Simulation summary

Zr₆GeN₂Te [Pmmn] was studied in r2SCAN, where its energy of formation equals -1.3 eV/atom.